Calculated properties

dimolybdenum nitride (space group I4_1/amd, No. 141), tantalum diffusion by exchange with a vacancy, on Mo's site, paired with a vacancy of Mo | RPBE on r²SCAN geometries (remark: the same calculation in r2SCAN missed its lab check; the host's order may not be its lowest; the perfect host can distort, which makes this less sure; the ideal crystal is unstable in this method; a lower path may be missing) | Ea for diffusion at constant cv 2.45 eV
molybdenum monocarbide (space group P-6m2, No. 187), ruthenium diffusion by exchange with a vacancy, on C's site, paired with a vacancy of C | PBEsol on r²SCAN geometries (remark: the same calculation in r2SCAN missed its lab check; may not be converged with the cell's size; an upper bound) | Ea for diffusion at constant cv 1.55 eV
niobium nitride (space group P-6m2, No. 187), silicon diffusion by exchange with a vacancy, on N's site, paired with a vacancy of N | r2SCAN (remark: this method missed its lab check) | Ea for diffusion at constant cv 3.38 eV
niobium diboride (space group P6/mmm, No. 191), ruthenium diffusion by exchange with a vacancy, on Nb's site, paired with a vacancy of Nb | PBEsol on r²SCAN geometries (remark: the same calculation in r2SCAN missed its lab check; an upper bound; a lower path may be missing) | Ea for diffusion at constant cv 5.01 eV